First-principles data

[DFT (PBEsol)] CaPdCl5 (C2/c, no. 15): min. optical phonon freq. at Γ (imag. as negative) = -64.99 cm-1
[SCAN+rVV10] AuRhCuZn (F-43m, no. 216): average DOS within approximately ±0.2 eV of the Fermi level = 0.206 states/eV per atom, Fermi velocity averaged over the Fermi surface = 8.423 10⁵ m/s
[r2SCAN meta-GGA] SnGe (Imm2, no. 44): average DOS within approximately ±0.2 eV of the Fermi level = 0.016 states/eV per atom
[vdW-DF3-opt2] Sc4Au3In (R-3m, no. 166), at a pressure of 3 GPa: average DOS within approximately ±0.2 eV of the Fermi level = 0.833 states/eV per atom
[DFT (PBEsol)] Ca2AgAl7 (P4mm, no. 99): min. optical phonon freq. at Γ (imag. as negative) = 83.99 cm-1, phonon-limited in-plane resistivity ρab at 300 K = 9.263 μΩ-cm, c-axis ρe-ph at 300 K = 132.7 μΩ-cm, λe-ph = 0.194, electron mean free path λ (300 K) = 18.63 nm
[HSE06 hybrid DFT] HfZrCo4 (F-43m, no. 216): theoretical band gap = 0.0 eV
[rMS-RPBEl] BaRuFeS6 (P-6m2, no. 187): average DOS within approximately ±0.2 eV of the Fermi level = 0.263 states/eV per atom
[r2SCAN meta-GGA] CrB-type niobium monoboride, (001) biaxial strain, ε∥ = +1.6%, ε⊥ = 0: min. optical phonon freq. at Γ (imag. as negative) = 207.2 cm-1
[SevenNet-0 (machine-learned potential)] Cu3BiSe4 (I-42m, no. 121): polycrystalline shear modulus in the Voigt-Reuss-Hill approximation = 7.68 GPa, aggregate Young's modulus Y (VRH) = 21.98 GPa, C11 = 61.62 GPa, C12 = 50.54 GPa, C13 = 48.82 GPa, C33 = 57.76 GPa
[DFT (PBEsol)] Ba2SbAsO7 (Imma, no. 74): transverse sound velocity vt of the polycrystalline aggregate = 3.484 km/s, θD^el = 480.6 K
[r2SCAN+rVV10] SnMgSe2 (P63mc, no. 186), uniaxial [1-100] strain of +1.6%: mean atomic volume = 28 Å3/atom
[DFT (PBEsol)] Ba4As2HBr (R-3m, no. 166) (remark: doubtful): εs = 19
[PET-OMat-S (machine-learned potential)] scandium digermanide (Cmcm, no. 63), +2% equibiaxial strain in (001): strain-induced change in total energy = 6.210 meV per atom, ⟨σ∥⟩ (tension positive) = 2.623 GPa
[r2SCAN+D3(BJ)] AlFBrI (R3m, no. 160) (remark: doubtful): direction-averaged hole mass mh (harmonic mean) = 0.502 m₀
[AM05+SOC] SnVS4 (P2/m, no. 10): net magnetization = 0.1 μB/atom
[r2SCAN+D3(BJ)] LuClI2 (P21/m, no. 11): formation enthalpy = -2.0 eV per atom
[HISS] CeAgGe (P63mc): theoretical band gap = 0.0 eV
[HSE06 hybrid DFT] CaHfO3 (R-3): mean atomic volume = 13 Å3/atom
[r2SCAN meta-GGA] InGa4Al2As7 (R3m, no. 160): theoretical Eg (direct) = 0.778 eV
[Tersoff (force field)] GeSi3 (P-4m2, no. 115), at a pressure of 0.5 GPa: mean atomic volume = 21 Å3/atom
[r2SCAN meta-GGA] Nb2V4N3 (C2, no. 5): average DOS within approximately ±0.4 eV of the Fermi level = 0.563 states/eV per atom, frequency of the highest optical mode at Γ in the computed cell = 705.7 cm-1, mixing energy relative to Nb2N and V2N in the P-31m structure = 63.18 meV per atom
[DFT-LDA] K6OTe2 (Fm-3m): electron band mass = 0.26 m₀
[DFT (PBEsol)] Mo2BGe (P63/mmc, no. 194): formation enthalpy = -0.3 eV per atom
[PET-OMat-S (machine-learned potential)] Cs2SeCl4Br2 (I4/mmm, no. 139), (001) biaxial strain, ε∥ = +3%, ε⊥ = 0: strain-induced change in total energy = 3.789 meV per atom, ⟨σ∥⟩ (tension positive) = 0.501 GPa
[PET-OMat-S (machine-learned potential)] LiTaPtZn (F-43m, no. 216): mean atomic volume = 15 Å3/atom
[Stillinger-Weber (force field)] Hg2ZnSe3 (P3m1, no. 156), at a pressure of 8 GPa: mean atomic volume = 23 Å3/atom
[HSE12s] Zr2Ta2CoIrSi4 (C222, no. 21): theoretical band gap = 0.0 eV
[SOGGA] BaSr2NiO4 (C2/c, no. 15): net magnetization = 0.2 μB/atom
[HSE06 hybrid DFT] zinc germanium nitride (I-42d, no. 122): θD^el = 613.0 K
[DFT (PBEsol)] AgCuHgGeSe4 (I-4, no. 82), -1% equibiaxial strain in (100): mean atomic volume = 24 Å3/atom
[r2SCAN meta-GGA] Ta2AgPdAl2 (C2/m, no. 12): theoretical band gap = 0.0 eV
[r2SCAN+rVV10] spinel nickel germanate, -1% equibiaxial strain in (001): mean atomic volume = 10 Å3/atom